First-principles data

- GdYbRh2B2N2 in P4mm: r²SCAN Gd 5d orbital occupancy per atom 1.6, Gd 5d-band center vs. E<sub>F</sub> (occupied states) -3.80 eV, Gd 4f orbital occupancy per atom 7.1, Gd 4f-band center vs. E<sub>F</sub> (occupied states) -5.12 eV, Yb 5d orbital occupancy per atom 1.4, Yb 5d-band center vs. E<sub>F</sub> (occupied states) -3.96 eV
- Ba1 Ca2 Rh1 Sr1 in No. 123: r²SCAN mean Bader effective charge Q<sub>B</sub> of Ba 0.57 e, mean Bader effective charge Q<sub>B</sub> of Sr 1.00 e, mean Bader effective charge Q<sub>B</sub> of Ca 1.02 e, mean Bader effective charge Q<sub>B</sub> of Rh -3.47 e
- ordered Mg<sub>0.75</sub>Hg<sub>0.25</sub> in No. 155: r²SCAN 5d-projected local density of states at the Fermi level per eV per mercury atom 0.015
- B4 Hf1 Ta1 in No. 191: r²SCAN average QTAIM atomic volume of Hf 11.3 Å³, average QTAIM atomic volume of Ta 11.5 Å³, average QTAIM atomic volume of B 8.5 Å³
- Cs1 Mo3 Se3 in No. 176: r2SCAN+rVV10 CIELAB lightness L* 67, colour parameter a* -1, CIE 1976 b* coordinate -5, chroma in the CIE L*a*b* colour space 5
- Dy<sub>2</sub>Mo<sub>3</sub>O<sub>10</sub>(SeO<sub>3</sub>)<sub>2</sub>·H<sub>2</sub>O in No. 11: r²SCAN E<sub>form</sub> -2.1 eV atom⁻¹
- Ca6 Mg1 Sr2 in No. 187: r²SCAN magnetization 0.007 T, DOS spin polarization at E<sub>F</sub> 6 %
- LaZrZn17 in R3m: r²SCAN E<sub>form</sub> -0.2 eV atom⁻¹
- Ag2 Al7 Sc3 in No. 166: r²SCAN optical dielectric constant (real part, 633 nm) 2.5, Im(ε) at 633 nm 28
- Al2 Mg1 Ru2 in No. 127: r²SCAN volume-normalized absorption cross section of a small nanosphere in water (400–700 nm) 22 μm²/μm³, volume-normalized absorption cross section of a small nanosphere in water (700–1350 nm) 5.2 μm²/μm³
- Au1 Ba1 Cu1 Ge2 in No. 119: r²SCAN electric field gradient V<sub>zz</sub> at Ba 0.05 ×10²¹ V/m², η<sub>Q</sub>(Ba) 0.00, magnitude of e²qQ/h at the Ba site 0.275 MHz, frequency of the uppermost Ba NQR line 0.138 MHz, electric field gradient V<sub>zz</sub> at Cu -0.11 ×10²¹ V/m², η<sub>Q</sub>(Cu) 0.00
- Cl6 Cs2 Na1 Tl3 in No. 12: r2SCAN+rVV10 shifted to the HSE06 gap n (λ = 589 nm, E at 32° to c) 1.86, RI at 589 nm (along b) 1.87, n(589 nm) at 12° from the a axis 1.88
- HBr phase III in No. 36: r2SCAN+rVV10 shifted to the HSE06 gap threshold energy for direct absorption of 1 per micrometer 6.08 eV, calculated absorption edge offset above E<sub>g</sub> 0.15 eV, threshold energy for direct absorption of 10 per micrometer 6.88 eV, α at 589 nm (direct transitions only) 0.00 per μm, photovoltaic efficiency limit of a 0.5 μm film from direct optical transitions 0.0 %
- C1 Nb2 Sb2 in No. 166: r2SCAN+rVV10 imaginary part of the interband dielectric function at 0.5 eV 29, imaginary part of the interband dielectric function at 0.75 eV 44, imaginary part of the interband dielectric function at 1 eV 35, imaginary part of the interband dielectric function at 1.25 eV 20, imaginary part of the interband dielectric function at 1.5 eV 19, imaginary part of the interband dielectric function at 2 eV 23
- InGa3N4 in P-43m: r2SCAN shifted to the HSE06 gap α at 589 nm (direct transitions only) 0.00 per μm, photovoltaic efficiency limit of a 0.5 μm film from direct optical transitions 19.1 %
- Ag2 I4 Li1 Na1 in No. 82: r2SCAN+SOC valence-band spin-orbit splitting Δ<sub>SO</sub> 0.62 eV, magnitude of the valence-band spin splitting 0.00 meV, spin splitting of the conduction band 0.00 meV